Calculated properties

When gaseous Ga(NH2)(NHtBu)2⁺ (doublet, cation of: amidobis(tert-butylamido)gallium) is calculated with ωB97X-D3(BJ), the Hirshfeld charge on the Ga atom is 0.61 e, the Hirshfeld charge on the amido ligand is -0.10 e, the least positive Hirshfeld charge on one tert-butylamido ligand is 0.00 e, the most positive Hirshfeld charge on one tert-butylamido ligand is 0.49 e, the Hirshfeld spin population on the Ga atom is 0.03 and the Hirshfeld spin population on the amido ligand is 0.01.

When H2O2 on an initially clean (110) surface of GaAs (intact molecule, surface coverage 0.74 nm^-2) is calculated with RPBE-D3//r2SCAN+rVV10 (remark: the same calculation in r2SCAN+rVV10 missed its lab check; at best metastable, as a reacted form is lower in r2SCAN+rVV10), the adsorption energy (negative if bound) is -0.66 eV.

We ran PBEsol on HSE06 geometries on the aluminum-titanium pair (Al_Hf–Ti_Hf) in monoclinic hafnium dioxide (charge 0, spin 1/2, about C1 symmetry, nucleus: Hf with 7 O at 2.04 to 2.26 Å, 3.65 Å from the atom with the most spin) (remark: a lower, rearranged state exists; the isotropic part lacks core polarization) and found that its isotropic ¹⁷⁷Hf hyperfine coupling a is -2.90 MHz and its axial ¹⁷⁷Hf hyperfine coupling b (A∥ = a + 2b) is -0.04 MHz.

We ran HSE06 on r2SCAN geometries on an O atom (bonded to 2 In and 1 Ga; 3.39 Å from the defect) at an O vacancy (charge +2; the missing O was bonded to 2 In and 2 Zn; nearest metals In at 2.3 Å, In at 2.5 Å, Zn at 2.5 Å, Zn at 2.7 Å and Zn at 2.8 Å) in amorphous In-Ga-Zn-O (In:Ga:Zn = 5:1:3) (remark: such values missed their lab check; a learned potential made the glass; includes a lasting rearrangement of the glass) and found that its quadrupole coupling C_Q of ¹⁷O is 4.31 MHz.

When an O atom (bonded to 2 Ga; 3.70 Å from the defect) at an O vacancy (charge +2; the missing O was bonded to 2 Ga and 1 Zn; nearest metals Ga at 1.8 Å, Zn at 2.3 Å, Ga at 2.4 Å, Ga at 3.1 Å and Ga at 3.1 Å) in amorphous Ga-Zn oxide (Ga:Zn = 2:1) is calculated with LAK on r2SCAN geometries (remark: such values missed their lab check; a learned potential made the glass), the quadrupole coupling C_Q of ¹⁷O is -5.24 MHz.

When an extra Ir atom in silicon-rich hydrogenated amorphous silicon nitride (SiN:H) with 13% H (charge -1, Fermi level at mid-gap, mean over cells' lowest sites) is calculated with DFT-r2SCAN (remark: not checked against measurements; the glass is a bond-switching model), the solution energy (against bulk Ir) is 0.00 eV and the solution energy (against a free Ir atom) is -7.10 eV.

When AlH(CH3)Cl(ads) → AlH(CH3)(ads) + Cl(ads) on Al/Cu-terminated η2-CuAl(001) in the b < c < a axis setting is calculated with optB88-vdW//rev-vdW-DF2 (remark: this method puts whole depositions too far uphill), the reaction energy (each species adsorbed separately) is 0.00 eV.

When Zn impurity at the Σ5 (310)[001] symmetric tilt grain boundary in face-centered cubic Al (solute on the Al site 2.4 Å away from the interface plane, boundary area of 1.01 nm² per solute atom) is calculated with DFT-r2SCAN (remark: this method missed its lab check), the segregation energy from a substitutional site in bulk Al (negative if bound) is -0.04 eV.

When B trapped at a vacancy of Ru in Ru2Al3 (space group I4/mmm) (B next to 4 Ru and 1 Al, one Al atom moved from its own site to a site of Ru) is calculated with RPBE on rescaled r2SCAN geometries (remark: not checked against measurements), the binding energy of interstitial B to the vacancy (positive if they attract, without zero-point energy) is 1.08 eV and the binding energy of interstitial B to the vacancy (positive if they attract, with zero-point energy from r2SCAN) is 1.11 eV.

When gaseous InH(NEtMe) (name: (ethylmethylamido)hydridoindium) is calculated with binary-encounter-Bethe (BEB) theory on G0W0 levels//ωB97X-D3(BJ) (remark: this method missed its lab check), the peak total electron-impact ionization cross section is 16.9 Å².

We ran DFT-r2SCAN on a Ga atom (neighbours O at 1.84, 1.85 and 1.97 Å; nearest metal In at 2.99 Å; 2.13 Å from the defect) with the most spin in its sphere at an O vacancy with one H 3.1 Å away (charge 0; as a hydroxyl; the missing O was bonded to 1 In and 2 Ga; the metals nearest to the vacant site are Ga at 1.5 Å, Ga at 1.5 Å, Ga at 3.0 Å, In at 3.0 Å and In at 3.4 Å) in amorphous InGaO_x (In/Ga = 1/5) (remark: not checked against measurements; a learned potential made the glass; this method's Ga and In couplings were 30 to 70% too small in two measured radicals; the isotropic part lacks core polarization; this form is never the stable one in HSE06) and found that its isotropic ⁶⁹Ga hyperfine coupling is 3752 MHz, its principal ⁶⁹Ga hyperfine value (smallest in size) is 3665 MHz, its principal ⁶⁹Ga hyperfine value (middle in size) is 3666 MHz and its principal ⁶⁹Ga hyperfine value (largest in size) is 3925 MHz.

When CHOH adsorbed on the Ru(10-15) surface with 1.8 preadsorbed EtCp ligands per nm² (A = 1.69 nm²) is calculated with optB88-vdW//rev-vdW-DF2 (remark: the same calculation in rev-vdW-DF2 missed its lab check on clean surfaces; the clean surface's cell may differ in width), the change in adsorption energy from the clean surface (positive if weaker) is -0.09 eV.